Computed values

Within G0W0@ωB97X-D3(BJ)//ωB97X-D3(BJ), gaseous AlMe2(O2CH) (name: (formato)dimethylaluminium) is found to have an EB of occupied level 1 (numbered from the HOMO, degenerate levels grouped) of 10.2 eV.
substitutional Mo at the Σ5(210)[001] symmetric tilt grain boundary in fcc Cu (one molybdenum atom for every 0.14 nm² of grain boundary, elongated normal to it at 0 K with transverse dimensions constrained, 30-site bicrystal of least width 3.6 Å, boundaries separated by 12 Å, strain based on the clean bicrystal's length, positive values tensile) was studied in DFT (PBEsol) (remark: not fully relaxed), where its normal stress under 33% tensile strain equals 16.2 GPa.
Within r2SCAN+rVV10, the reaction C(CH3)3* → H* + CH2C(CH3)2(g) (β-hydride elimination; the group's β H atom goes to the In atom that bore the alkyl) at two bonded surface atoms (In-C(CH3)3 and bare P) on otherwise clean InP(111)A-2×2 (1.80 nm² simulation cell) (remark: not checked against measurements; the saddle covers only part of the step) is found to have an Ea from the start of the path of 1.48 eV and a reverse barrier height with respect to the products in their adsorbed state of 0.87 eV.
Within r2SCAN meta-GGA, the Cd-F pair (Cd_Ga–F_N) in GaN (gallium nitride) (charge +1, atom: N with 3 Ga at 1.89 to 1.92 Å and 1 Cd at 2.13 Å, 2.1 Å from the defect) is found to have a QTAIM atomic charge of N in the ground state of -1.57 e and a Δq_Bader(N) relative to the pristine bulk of 0.04 e.
Within HSE06-D3(BJ)//r2SCAN+rVV10, the ligand transfer F* + Ga(NMe2)3 → NMe2* + GaF(NMe2)2, which hands NMe2 to a top Si atom (originally bonded to 3 O and 1 F) on crystalline SiO2 in the α-cristobalite form, (101) face, with 4.9 F atoms/nm² (in-plane supercell area: 1.63 nm2) (remark: r2SCAN+rVV10 missed its lab check on barriers; a lower path may exist) is found to have a barrier height measured from the adsorbed state of 0.34 eV, an ETS relative to the separated reactants of -0.27 eV, an energy barrier of the back reaction from the adsorbed products of 0.53 eV and an overall activation barrier including product desorption (maximum energy increase from any state to a subsequent one) of 0.68 eV.
Within ωB97M(2) with measured sublimation enthalpies, the reaction Rh(C2H4)2Cp(g) + 49/6 O3(g) → Rh(s) + 9 CO2(g) + 13/2 H2O(g) (remark: the same calculation in ωB97M-V missed its lab check) is found to have a reaction enthalpy at 298 K of -69.24 eV.
Au on Zn's site in MgZnO2 in Pmc21 (an ordered alloy, with the pure elements as reservoirs) was studied in r2SCAN with HSE06 band edges (remark: not checked against measurements), where its midgap formation energy equals 5.09 eV and its thermodynamically stable charge state at EF = E_VBM + Eg/2 equals 0.00 e.
An In atom (neighbours O at 2.12, 2.18, 2.19, 2.22, 2.29 and 2.54 Å; nearest metal Zn at 3.01 Å; 6.35 Å from the defect) at an O vacancy holding one H (charge 0; as H on metal; the missing O was bonded to 1 Ga and 2 Zn; nearest metals Zn at 1.6 Å, Zn at 2.0 Å, Ga at 2.3 Å, In at 3.1 Å and Ga at 3.4 Å) in amorphous indium gallium zinc oxide with an atomic ratio of In:Ga:Zn = 5:1:3 was studied in HSE06 on r2SCAN geometries (remark: not checked against measurements; a learned potential made the glass; it may ionize in a larger cell; this method's Ga and In couplings were 30 to 70% too small in two measured radicals; the isotropic part lacks core polarization; this form is never the stable one in HSE06), where its isotropic hyperfine parameter a for In-115 equals 92.0 MHz, its smallest-magnitude principal value of the ¹¹⁵In hyperfine tensor equals 89.0 MHz, its intermediate-magnitude principal value of the ¹¹⁵In hyperfine tensor equals 90.0 MHz and its largest-magnitude eigenvalue of the In-115 hyperfine matrix equals 96.0 MHz.